At the r²SCAN+rVV10 level, ZnO (wurtzite), Mg content 50% of cation sites (stress-free, one quasi-random Zn24Mg24O48 cell, uniform polarization reversal through the layered hexagonal structure) shows a volume per cation at the transition state of 22.71 Å^3, a c/a ratio at the saddle point of 1.369 and a computed E_gap (at the transition state) of 2.52 eV.

According to r²SCAN+rVV10, Sc:ZrO₂ in the antipolar Pbca phase, 6.25 cation% Sc, with compensating V_O on 1.56% of O sites (clamped to the polar phase's (001) plane at +3% biaxial strain, in its own lowest orientation, one quasi-random Zr30Sc2O63 cell) has a volume per cation site of 34.68 Å^3 and an in-plane film stress, averaged over the two in-plane directions (tensile > 0) of 10.0 GPa.

According to r²SCAN+rVV10, polar o-HfO₂ with 6.25% of the cations replaced by La and 1.56% of the O sites left vacant as compensation ((111) film at +1% biaxial strain, one quasi-random Hf30La2O63 cell) has a volume per cation site of 34.18 Å^3, an average anion off-centering along the polar direction, relative to the fluorite sites of 0.269 Å and an in-plane film stress, averaged over the two in-plane directions (tensile > 0) of 3.6 GPa.

At the r²SCAN+rVV10 level, polar o-ZrO₂ with 3.12% of the cations replaced by Mn and 1.56% of the O sites left vacant as compensation (stress-free, one quasi-random Zr31MnO63 cell) shows a volume per cation site of 33.92 Å^3, an average anion off-centering along the polar direction, relative to the fluorite sites of 0.277 Å and a net cell spin moment with initial moments aligned parallel of 5 μ_B.

According to r²SCAN+rVV10, wurtzite GaN with Ca on 8.33% of the cation sites and Sn on 8.33% of the cation sites (stress-free, one quasi-random Ga40Ca4Sn4N48 cell) has a volume per cation site of 24.08 Å^3, a ratio of the c to the a lattice parameter of 1.617 and an average internal parameter u of 0.3793.

According to r²SCAN+rVV10, rock salt GaN with Er on 33.3% of the cation sites (stress-free, one quasi-random Ga32Er16N48 cell) has a volume per cation site of 23.03 Å^3.

According to r²SCAN+rVV10, polar o-ZrO₂ with 12.5% of the cations replaced by Ga and 3.12% of the O sites left vacant as compensation ((001) film at 0% biaxial strain, one quasi-random Zr28Ga4O62 cell) (remark: the polar phase is strongly distorted) has a volume per cation site of 33.68 Å^3, an average anion off-centering along the polar direction, relative to the fluorite sites of 0.166 Å and an in-plane film stress, averaged over the two in-plane directions (tensile > 0) of 0.0 GPa.

According to r²SCAN+rVV10, Zn and Zr co-doped wurtzite AlN (12.5% and 12.5% of cation sites, respectively) (stress-free, one quasi-random Al36Zn6Zr6N48 cell, uniform polarization reversal through the layered hexagonal structure) has a volume per cation at the transition state of 21.16 Å^3, a c/a ratio at the saddle point of 1.286 and a computed E_gap (at the transition state) of 1.27 eV.

According to r²SCAN+rVV10, germanium-doped Hf₀.₅Zr₀.₅O₂ in the polar Pca2_1 phase, Ge on 6.25% of cation sites (clamped to the polar phase's (001) plane at +2% biaxial strain, in its own lowest orientation, one quasi-random Hf15Zr15Ge2O64 cell) has a volume per cation site of 34.21 Å^3 and an in-plane film stress, averaged over the two in-plane directions (tensile > 0) of 4.7 GPa.

According to r²SCAN+rVV10, Al₀.₈₃Sc₀.₁₇N (wurtzite), Gd content 8.33% of cation sites (stress-free, one quasi-random Al36Sc8Gd4N48 cell, lowest unconstrained path found for polarization reversal in 48 formula units) (remark: 4f levels left out) has a volume per cation at the transition state of 23.37 Å^3, a c/a ratio at the saddle point of 1.553 and a computed E_gap (at the transition state) of 3.14 eV.

At the r²SCAN+rVV10 level, HfO₂ (polar orthorhombic, Pca2_1) with Sc on 6.25% of cation sites and O-site vacancies of which 1.56% of O sites are compensating and 1.56% uncompensated (stress-free, one quasi-random Hf30Sc2O62 cell) shows a volume per cation site of 33.03 Å^3 and an average anion off-centering along the polar direction, relative to the fluorite sites of 0.276 Å.

At the r²SCAN+rVV10 level, the polar Pca2₁ phase of HfO₂ with 3.12 cat.% In and 3.12 cat.% Ta (stress-free, one quasi-random Hf30InTaO64 cell, uniform polarization reversal through the tetragonal structure) shows a volume per cation at the transition state of 33.25 Å^3 and a computed E_gap (at the transition state) of 4.48 eV.

According to r²SCAN+rVV10, rock-salt AlN doped with 12.5 at.% B (cation basis) (stress-free, one quasi-random Al42B6N48 cell) has a volume per cation site of 16.54 Å^3.

According to r²SCAN+rVV10, orthorhombic Pca2_1 ZrO₂ with Y and Ce on 6.25% and 3.12% of the cation sites and compensating V_O on 1.56% of the O sites (stress-free, one quasi-random Zr29Y2CeO63 cell, uniform polarization reversal through the tetragonal structure) has a volume per cation at the transition state of 34.46 Å^3 and a computed E_gap (at the transition state) of 2.37 eV.

At the r²SCAN+rVV10 level, polar orthorhombic (Pca21) Hf0.5Zr0.5O2 with La on 6.25% of the cation sites and compensating vacancies on 1.56% of the O sites (clamped to the polar phase's (111) plane at -1% biaxial strain, in its own lowest orientation, one quasi-random Hf15Zr15La2O63 cell) shows a volume per cation site of 33.83 Å^3 and an in-plane film stress, averaged over the two in-plane directions (tensile > 0) of -3.5 GPa.

At the r²SCAN+rVV10 level, polar orthorhombic (Pca21) ZrO2 with La on 12.5% of the cation sites and Ta on 12.5% of the cation sites (stress-free, one quasi-random Zr24La4Ta4O64 cell) (remark: the polar phase is strongly distorted) shows a volume per cation site of 35.55 Å^3 and an average anion off-centering along the polar direction, relative to the fluorite sites of 0.169 Å.

According to r²SCAN+rVV10, polar o-HfO₂ with 6.25% of the cations replaced by Al and 1.56% of the O sites left vacant as compensation ((001) film at 0% biaxial strain, one quasi-random Hf30Al2O63 cell) has a volume per cation site of 32.85 Å^3, an average anion off-centering along the polar direction, relative to the fluorite sites of 0.242 Å and an in-plane film stress, averaged over the two in-plane directions (tensile > 0) of 0.1 GPa.

According to r²SCAN+rVV10, antipolar orthorhombic (Pbca) Hf0.5Zr0.5O2 with Al on 6.25% of the cation sites and compensating vacancies on 1.56% of the O sites (clamped to the polar phase's (111) plane at -3% biaxial strain, in its own lowest orientation, one quasi-random Hf15Zr15Al2O63 cell) has a volume per cation site of 32.01 Å^3 and an in-plane film stress, averaged over the two in-plane directions (tensile > 0) of -11.4 GPa.

According to r²SCAN+rVV10, orthorhombic Pca2_1 Hf₀.₅Zr₀.₅O₂ with La and Ti on 12.5% and 6.25% of the cation sites and compensating V_O on 3.12% of the O sites (stress-free, one quasi-random Hf13Zr13La4Ti2O62 cell, lowest unconstrained path found for polarization reversal in 32 formula units) has a volume per cation at the transition state of 34.56 Å^3 and a computed E_gap (at the transition state) of 3.24 eV.

At the r²SCAN+rVV10 level, Mg and Hf co-doped wurtzite AlN (8.33% and 8.33% of cation sites, respectively) (stress-free, one quasi-random Al40Mg4Hf4N48 cell, lowest unconstrained path found for polarization reversal in 48 formula units) shows a volume per cation at the transition state of 22.10 Å^3, a c/a ratio at the saddle point of 1.578 and a computed E_gap (at the transition state) of 2.85 eV.

At the r²SCAN+rVV10 level, polar o-HfO₂ with 6.25% of the cations replaced by Lu and 1.56% of the O sites left vacant as compensation (stress-free, one quasi-random Hf30Lu2O63 cell, uniform polarization reversal with the polar and spacer layers swapping roles) (remark: another path to the same state is lower) shows a volume per cation at the transition state of 35.48 Å^3 and a computed E_gap (at the transition state) of 4.02 eV.

At the r²SCAN+rVV10 level, Pca2_1 Hf₀.₅Zr₀.₅O₂:Ge with 6.25% Ge on the cation sublattice and 1.56% uncompensated O vacancies on the O sublattice (stress-free, one quasi-random Hf15Zr15Ge2O63 cell) shows a volume per cation site of 33.52 Å^3 and an average anion off-centering along the polar direction, relative to the fluorite sites of 0.247 Å.

According to r²SCAN+rVV10, polar o-Hf₀.₅Zr₀.₅O₂ with 6.25% of the cations replaced by Gd and 1.56% of the O sites left vacant as compensation ((001) film at +2% biaxial strain, one quasi-random Hf15Zr15Gd2O63 cell) has a volume per cation site of 34.90 Å^3, an average anion off-centering along the polar direction, relative to the fluorite sites of 0.252 Å and an in-plane film stress, averaged over the two in-plane directions (tensile > 0) of 7.9 GPa.

At the r²SCAN+rVV10 level, polar o-ZrO₂ with 6.25% of the cations replaced by Y and 1.56% of the O sites left vacant as compensation ((111) film at 0% biaxial strain, one quasi-random Zr30Y2O63 cell, lowest unconstrained path found for polarization reversal in 32 formula units) shows a volume per cation at the transition state of 34.21 Å^3 and a computed E_gap (at the transition state) of 4.13 eV.